DFT results

compound & symmetry & case & method & remark & result \\
\hline
zinc-blende SiGe & F-43m & B on Ge's site next to interstitial H, an ordered alloy, charge -1, spin 1/2, about C3v symmetry, nucleus: Si with 1 B at 2.05 Å and 3 Ge at 2.40 to 2.44 Å, 4.05 Å from the atom with the most spin, mean of 3 alike & HSE06 & this charge is never the stable one; probably depends on the cell's size & net unpaired spin inside the atomic Voronoi polyhedron 0.010 electrons; net s-electron spin within the atom's projector augmented-wave sphere -0.001 electrons; d-orbital spin population in the atom's PAW sphere 0.002 electrons \\
cubic Y2O3 & Ia-3 & interstitial H, charge 0, spin 1/2, about C3 symmetry, nucleus: Y with 6 O at 2.25 to 2.33 Å, 4.2 Å from the atom with the most spin, mean of 3 alike & HSE06 & this charge is never the stable one & net unpaired spin inside the atomic Voronoi polyhedron 0.000 electrons \\
diamond cubic elemental silicon & - & Co interstitial defect paired with a substitutional Ge atom, charge +1, spin 1, about C2v symmetry, nucleus: Si with 4 Si at 2.35 to 2.39 Å and 1 Co at 2.42 Å, 2.42 Å from the atom with the most spin, mean of 2 alike & HSE06 & - & net unpaired spin inside the atomic Voronoi polyhedron 0.033 electrons; net s-electron spin within the atom's projector augmented-wave sphere 0.002 electrons; spin-up minus spin-down p occupation in the atom's PAW sphere 0.019 electrons; d-orbital spin population in the atom's PAW sphere -0.003 electrons \\
o-hafnium(IV) oxide & Pca2₁ & H interstitial defect, charge 0, spin 1/2, about C1 symmetry, nucleus: Hf with 7 O at 2.08 to 2.25 Å and 1 H at 2.54 Å, 2.54 Å from the atom with the most spin & HSE06 & this charge is never the stable one; the electron may be partly the host's own & net unpaired spin inside the atomic Voronoi polyhedron 0.184 electrons; net s-electron spin within the atom's projector augmented-wave sphere 0.002 electrons; spin-up minus spin-down p occupation in the atom's PAW sphere 0.005 electrons; d-orbital spin population in the atom's PAW sphere 0.170 electrons \\
4H-SiC & P63mc & Mg on Si's site next to a vacancy of C, 4H polytype, charge +1, spin 1/2, on the hexagonal site of Si and the quasi-cubic site of C, about C1 symmetry, nucleus: C with 4 Si at 1.88 to 1.89 Å, 2.91 Å from the atom with the most spin, the 3rd highest in isotropic coupling's size of 3 such & r²SCAN on HSE06 geometries & - & net unpaired spin inside the atomic Voronoi polyhedron 0.055 electrons \\
alpha-quartz silicon(IV) oxide & P3₂21 & Os-on-Si substitution, charge +1, spin 1/2, about C2 symmetry, nucleus: Si with 4 O at 1.59 to 1.67 Å, 3.18 Å from the atom with the most spin, mean of 2 alike & HSE06 & - & net unpaired spin inside the atomic Voronoi polyhedron 0.003 electrons; d-orbital spin population in the atom's PAW sphere 0.001 electrons \\
sinoite (disilicon dinitride oxide) & - & Ge-on-Si substitution, charge -1, spin 1/2, about C1 symmetry, nucleus: Si with 1 O at 1.64 Å and 3 N at 1.67 to 1.73 Å, 3.01 Å from the atom with the most spin & PBEsol on HSE06 geometries & this charge is never the stable one & net unpaired spin inside the atomic Voronoi polyhedron 0.010 electrons \\
β-Si3N4 & P63/m & Mg on Si's site, charge 0, spin 1, about Cs symmetry, nucleus: Si with 4 N at 1.65 to 1.77 Å, 3.56 Å from the atom with the most spin, mean of 2 alike & DD-PBE0 on HSE06 geometries & - & net unpaired spin inside the atomic Voronoi polyhedron 0.001 electrons \\
zinc-blende indium monophosphide & F4̄3m & vacancy on the In sublattice, charge -2, spin 1/2, about C3v symmetry, nucleus: In with 4 P at 2.56 Å, 4.79 Å from the atom with the most spin, mean of 3 alike & r²SCAN on HSE06 geometries & - & net unpaired spin inside the atomic Voronoi polyhedron -0.001 electrons \\
hafnium(IV) silicate (HfSiO₄) & I4₁/amd & N-on-O substitution, charge +3, spin 1, about C1 symmetry, nucleus: Hf with 8 O at 2.00 to 2.68 Å, 3.66 Å from the atom with the most spin & r²SCAN on HSE06 geometries & this charge is never the stable one; a lower, rearranged state exists & net unpaired spin inside the atomic Voronoi polyhedron 0.007 electrons \\
ordered Hf₀.₅Zr₀.₅O₂ & Pc & vacancy on the O sublattice, polar orthorhombic phase, Hf and Zr in alternate (001) planes, charge -1, spin 1/2, on the O site with 2 Hf and 2 Zr at a mean 2.19 Å, about C1 symmetry, nucleus: Hf with 7 O at 2.04 to 2.23 Å, 3.93 Å from the atom with the most spin & HSE06 & - & net unpaired spin inside the atomic Voronoi polyhedron 0.004 electrons; d-orbital spin population in the atom's PAW sphere 0.004 electrons \\
indium gallium zinc oxide (InGaZnO₄) & P2/m & Si-on-Ga substitution paired with a N-on-O substitution, Ga and Zn ordered in rows, charge +1, spin 1/2, on the O site with 2 Ga and 2 Zn at a mean 2.03 Å, about C1 symmetry, nucleus: Si with 3 O at 1.64 to 1.69 Å and 1 N at 1.76 Å, part of the defect, 1.76 Å from the atom with the most spin & r²SCAN on HSE06 geometries & - & net unpaired spin inside the atomic Voronoi polyhedron -0.007 electrons \\